DFT results

When gaseous HfCp2⁻ (quartet, anion of: bis(cyclopentadienyl)hafnium) is calculated with ωB97X-D3(BJ) (remark: more diffuse functions might bind the anion more), the zero-point vibrational energy is 4.511 eV.

When a Si dangling bond (backed by three Si) near the interface of SiO2 on Si(001) under 1.5% biaxial tension (0.9 Å into the Si from interface 2) is calculated with r2SCAN (remark: one site in one model; the same calculation in HSE06 failed its lab check), the defect effective U parameter centered on charge state 0 is 1.02 eV.

We ran r2SCAN+rVV10 on an orthorhombic (Pca2_1) ZrO2(001) ferroelectric capacitor with Ti-terminated TiN(111) electrodes at zero bias (8 cation planes thick, rock-salt TiN strained to fit the film, abrupt single-domain model, polarization counted from cubic fluorite) (remark: the same calculation in HSE06 missed its lab check; a band edge is near the Fermi level in r2SCAN+rVV10, so carriers may spill into the film) and found that its conduction-band offset from the electrode Fermi level (P away from the interface) is 0.85 eV, its φBn at the interface where P points from the film into the electrode is 0.23 eV, its hole injection barrier at the electrode from which the polarization points away is 3.59 eV and its p-type Schottky barrier with polarisation pointing towards the interface is 4.21 eV.

When the reaction HexSH → C6H13S* + H* (by C-H scission; HexSH = hexanethiol) on bare Ru(0001) (1.01 nm² cell, gas at 10 Pa) is calculated with transition-state theory on r2SCAN+rVV10 (remark: this method missed its lab check on sticking probabilities; a lower path may exist; with estimated vibrations), the log10 of the first-order pre-exponential factor for reaction of the adsorbed species in s⁻¹ at 250 °C is 12.8 and the log10 of the rate constant from the adsorbed state in s⁻¹ at 250 °C is 6.8.

We ran r2SCAN on HSE06 geometries on a C_Al center in corundum (Al2O3) (charge +3, spin 1, about C1 symmetry, nucleus: Al with 6 O at 1.84 to 2.03 Å, 2.0 Å from the atom with the most spin) (remark: the isotropic part lacks core polarization) and found that its a_iso(²⁷Al) is -10.5 MHz and its axial part b of the aluminum-27 hyperfine interaction (A∥ = A_iso + 2b) is -0.29 MHz.

When the fragmentation of an adsorbed star-shaped C4 cluster into adsorbed CCC and a carbon adatom on iridium (211) (star-C4: three bare carbon atoms around a fourth) is calculated with rev-vdW-DF2 (remark: not checked against measurements; the surface itself rearranges), the reaction energy E_rxn, non-interacting separate adsorbates is -0.87 eV.

When the reaction Al(N(CH3)2)(dmap)* → Al(N(CH3)2)* + dmap* on Al/Ni-terminated NiAl(110) (dmap: 1-dimethylamino-2-propoxide) is calculated with rev-vdW-DF2 (remark: this method missed its lab check; a much lower path may exist; DFT didn't follow the whole path), the transition-state energy relative to the adsorbed reactant is 1.77 eV.

We ran PBEsol on rescaled r2SCAN geometries on a freestanding (110) thin film (t = 0.68 nm) of MoSi2 (I4/mmm, #139) (3 atomic layers, with 5.6 H atoms/nm² adsorbed in an ordered layer on the top face) and found that its DOS at EF per conductor atom is 0.409 states/(eV atom).

When CH2OH adsorbed on CH2CHCH2-precovered Mo(110) with 2.7 CH2CHCH2 per nm² (1.12 nm² cell) is calculated with rev-vdW-DF2, the nearest-neighbour C_ads–Mo_surf distance is 2.25 Å, the nearest-neighbour H_ads–Mo_surf distance is 2.14 Å, the nearest-neighbour O_ads–Mo_surf distance is 2.33 Å, the largest C-H bond length inside the adsorbate is 1.13 Å, the internal C-O bond length of the adsorbate is 1.50 Å and the internal O-H bond length of the adsorbate is 0.98 Å.

We ran LAK on r2SCAN geometries on an O atom (bonded to 2 In and 1 Ga; 2.69 Å from the defect) at interstitial H (charge -1; as a hydroxyl; nearest metals Ga at 2.3 Å, In at 2.8 Å, In at 2.9 Å, In at 3.2 Å and In at 3.3 Å) in a-InGaZnO4 (remark: such values missed their lab check; a learned potential made the glass; it may ionize in a larger cell; metals trap two of the electrons, and in HSE06 such forms are almost never as stable as charge +1) and found that its C_Q (e²qQ/h) of ¹⁷O is 4.79 MHz.

When randomly placed interstitial H atoms in IrAl (Pm-3m) (2.8 per 100 lattice sites) is calculated with r2SCAN on PBEsol geometries, the rough proportion of the projected density of states (PDOS) at the Fermi energy due to iridium is 98 %, the rough proportion of the projected density of states (PDOS) at the Fermi energy due to aluminum is 2 % and the rough proportion of the projected density of states (PDOS) at the Fermi energy due to hydrogen is 0.0 %.

When a surface Zr atom (bonded to 6 O, and to B of the adsorbate; 1.5 Å below the adsorbate-free surface's top heavy atom) beside reacted B2H6 (rearranged) on hydroxylated monoclinic ZrO2(-111) surface (4.5 bridging OH/nm²) (coverage 0.75 per nm²) is calculated with r2SCAN on r2SCAN+rVV10 geometries (remark: other products may be lower), the atoms-in-molecules (AIM) charge on Zr in the ground state is 2.64 e and the net Bader charge of the core-ionized zirconium atom, core-hole charge included is 2.68 e.

We ran transition-state theory on r2SCAN+rVV10 on the reaction Ru(EtCp)2 → C14H17Ru* + H* (by C-H scission; Ru(EtCp)2 = bis(ethylcyclopentadienyl)ruthenium) at a full inhibitor layer of butanethiol (bound by BuSH + OH* → C4H9S* + H2O; 5.7 per nm²) on wurtzite CoO(0001) with 5.7 bridging OH per nm² (a model of cobalt's native oxide) (1.40 nm² cell, gas at 10 Pa) (remark: not checked against measurements; from a constrained structure, not a true saddle; the final products' energy is unknown; with estimated vibrations) and found that its log10 of the net rate per site in s⁻¹ at 150 °C, for this reaction in the absence of competing ones is -71.9, its log10 of the net rate per site in s⁻¹ at 250 °C, for this reaction in the absence of competing ones is -58.4 and its log10 of the net rate per site in s⁻¹ at 350 °C, for this reaction in the absence of competing ones is -49.2.

We ran r2SCAN+SOC + Boltzmann transport with a constant relaxation time on Mo2NiB2 (Immm, #71) (r2SCAN structure, axes a < b < c) (remark: the same calculation in r2SCAN missed its lab check on Hall coefficients for a constant mean free path) and found that its ordinary RH at 295 K (H ∥ a, low-field limit, negative if electron-like) is 3.61 ×10⁻¹⁰ m³/C, its initial slope dρ_H/dB of the ordinary Hall resistivity for B ∥ b at 295 K (negative if electron-like) is -6.08 ×10⁻¹⁰ m³/C, its low-field ordinary Hall coefficient RH at 295 K for B ∥ c is 2.71 ×10⁻¹⁰ m³/C and its ordinary Hall effect (OHE) coefficient averaged over orientations at 295 K (weak field, negative for electrons) is 0.082 ×10⁻¹⁰ m³/C.

We ran PBEsol on HSE06 geometries on the (Hf_Si–H_i) defect complex in α-quartz SiO2 (P3221, #154) (charge 0, spin 1/2, about C1 symmetry, nucleus: O with 2 Si at 1.61 Å, 2.53 Å from the atom with the most spin) (remark: this charge is never the stable one) and found that its a_iso(¹⁷O) is -3.79 MHz, its anisotropic part b of the ¹⁷O hyperfine interaction (A∥ = a_iso + 2b) is -3.05 MHz, its oxygen-17 quadrupole coupling constant (QCC) is -5.20 MHz and its site spin magnetisation (Voronoi-cell integration) is 0.016 electrons.

We ran PBEsol + Landauer transport on the Σ19 (32-50) twin boundary in WC-type MoP (remark: the same calculation in r2SCAN missed its lab check on pure metals' clean boundaries) and found that its specific resistance is 2.48 fΩ m², its mean reflection coefficient for electrons is 60.6 % and its Landauer–Büttiker conductance per unit area is 0.2444 ×10¹⁵ S/m².

We ran r2SCAN on LiNbO3 (R3c, #161) (LiNbO3-type structure, in compression along [10-10], other stresses relaxed) (remark: past the peak, where the crystal may have given way; past the first instability in r2SCAN) and found that its lateral strain normal to both the load axis and [-12-10] at 22.5% axial compression is 8.4 %.

We ran ωB97M-V/C-PCM//B3LYP-D4 on the aqueous cleavage of the Si-Si bond of SiH3-SiH3 (a cluster model of silicon) by water (helped by ethylenediamine) (3 further explicit waters, etchant at 1 mol/L, associative path) (remark: this method missed its lab check) and found that its ΔG of the reactant complex vs. separated reactants (25 °C) is 30.4 kJ mol⁻¹, its Gibbs energy of activation for TS1 measured from the separated reactants (Si-O formation and H transfer, 25 °C) is 73.7 kJ mol⁻¹, its G(first intermediate, adduct) − G(separated reactants) at 25 °C is 66.5 kJ mol⁻¹, its ΔG‡ of TS2 (Si–Si scission, 25 °C) measured from the separated reactants is 68.7 kJ mol⁻¹, its ΔG(IM2) relative to isolated reactants (bond cleaved, new group on central atom, T = 25 °C) is 51.4 kJ mol⁻¹ and its G(Int3) − G(separated reactants) at 25 °C (Int3: bond cleaved, new group on the centre) is 52.2 kJ mol⁻¹.

When the gas-phase dissociative electron attachment e⁻ + SiH2(OEt) → SiH2⁻ + OEt is calculated with B2GP-PLYP-D3(BJ)//ωB97X-D3(BJ) (remark: not checked against measurements; a structure keeps a stray imaginary mode), the thermochemical threshold at 0 K is 2.78 eV.

We ran G0W0@r2SCAN + r2SCAN+rVV10 relaxation energies on an Au_Mo center in 2H-MoS2 (P63/mmc, #194) (remark: spin-orbit coupling matters here, and is left out; less sure for a partly filled d or f shell; not converged with the cell's size; not checked against measurements) and found that its trap level Et − Ev (1+/0) is 0.00 eV.

We ran ωB97M-V/SMD//B3LYP-D4 on the P-O bond-breaking step in PSG wet etching by aqueous OH⁻ (cluster model PO(OH)2-OPO(OH)2) (3 further explicit waters, etchant at 1 mol/L, an alternative to the lowest path found, direct path with no adduct) (remark: this method missed its lab check) and found that its activation free energy at 25 °C (largest rise from the reactants or any earlier minimum) is 111.9 kJ mol⁻¹.

We ran HISS on the •Si≡Si3 defect near the HfO2/Si(001) interface (0.7 Å into the Si from interface 2, the lower (001) face of Si against HfO2, Fermi level at the VBM of Si, against H2 molecules) (remark: one site in one model; not checked against measurements) and found that its formation energy of the charge state +1 defect from the hydrogen-passivated site is 1.21 eV, its formation energy of the charge state 0 defect from the hydrogen-passivated site is 1.24 eV and its formation energy of the charge state -1 defect from the hydrogen-passivated site is 1.55 eV.

When electron-impact dissociative attachment of TaOCl gas forming TaO and Cl⁻ is calculated with r2SCAN-D4//ωB97X-D3(BJ) (remark: not checked against measurements; a ground state's spin is unsure; lacks the spin-orbit correction), the thermochemical threshold at 0 K is 1.19 eV.

We ran r2SCAN+rVV10//rev-vdW-DF2 on C2H5 adsorbed on Al-terminated θ-CuAl2(001) precovered with 4.1 C2H5 per nm² (1.46 nm² cell) (remark: the same calculation in rev-vdW-DF2 missed its lab check on clean surfaces; the surface itself rearranges) and found that its reaction energy of formation from gaseous CH4 and gaseous H2 is 0.89 eV and its change in adsorption energy relative to the clean surface (positive = weaker binding) is -0.12 eV.

When the gas-phase dissociative ionization e⁻ + RuO2I → RuO2⁺ + I + 2 e⁻ is calculated with ωB97M-V//ωB97X-D3(BJ) (remark: not checked against measurements; includes a large, rough spin-orbit shift), the thermochemical threshold at 0 K is 11.95 eV.

We ran RPBE ΔSCF on r2SCAN+rVV10 geometries on a surface Cu atom (bonded to 9 Cu, and to O of the adsorbate; level with the adsorbate-free surface's top heavy atom; one of 3 alike) beside intact adsorbed OH on bare Cu(111) surface (coverage 1.14 per nm²) and found that its binding energy of the Cu 2p3/2 photoemission line (zero at the Fermi level, calibrated using one measured line) is 932.39 eV and its Cu 2p3/2 chemical shift referenced to the substrate's own Cu 2p3/2 line is -0.42 eV.

When the pre-reactive complex of the abstraction GeCl2 + SiH3 → GeCl + SiH3Cl in the gas phase (doublet) is calculated with r2SCAN-D4//ωB97X-D3(BJ) (remark: not checked against measurements), the enthalpy at 298 K with respect to the infinitely separated reactants is -119.4 kJ mol⁻¹.

When the gas-phase dissociative ionization e⁻ + SiF2(OH) → SiF(OH)⁺ + F + 2 e⁻ is calculated with PBE0-D3(BJ)//ωB97X-D3(BJ) (remark: not checked against measurements), the thermochemical threshold at 0 K is 14.26 eV.

We ran r2SCAN on CaF2 (Fm-3m) (fluorite-type structure, in tension along [111], other stresses relaxed) (remark: past the first instability in r2SCAN) and found that its lateral strain normal to both the tensile axis and [1-10] at 12.5% elongation is -3.4 %, its lateral strain normal to both the tensile axis and [1-10] at 15% elongation is -3.9 %, its lateral strain normal to both the tensile axis and [1-10] at 17.5% elongation is -4.3 % and its lateral strain normal to both the tensile axis and [1-10] at 20% elongation is -4.7 %.

When polar orthorhombic (Pca21) Hf0.5Zr0.5O2 with La on 12.5% of the cation sites and F on 6.25% of the anion sites (stress-free, one quasi-random Hf14Zr14La4O60F4 cell, uniform polarization reversal through the tetragonal structure) is calculated with r2SCAN (remark: not checked against measurements; the tetragonal structure is distorted), the barrier height for polarization switching is 44.1 meV per formula unit, the energy offset of the reversed-polarization state from the starting state, without dopant migration is 29.1 meV per formula unit and the switched charge density along c divided by two (Ps) is 38.5 μC cm⁻².

We ran r2SCAN+SOC on Rb3Au7 (Cmmm, #65) (r2SCAN structure, axes a < c < b) and found that its a-axis ρ₀λ figure of merit in the constant-mean-free-path approximation is 70.8 ×10⁻¹⁶ Ω m², its ρλ along the b axis at constant λ is 55.0 ×10⁻¹⁶ Ω m², its (ρ₀λ)_c, constant mean free path is 21.3 ×10⁻¹⁶ Ω m² and its ρ0λ from the directionally averaged conductivity in the constant-mean-free-path approximation is 37.9 ×10⁻¹⁶ Ω m².

We ran PBE0-D3(BJ)//ωB97X-D3(BJ) on Rh(OH)3(g) dissociating to Rh(OH)2(g) and OH(g) (remark: not checked against measurements) and found that its bond cleavage energy at 0 K is 2.64 eV.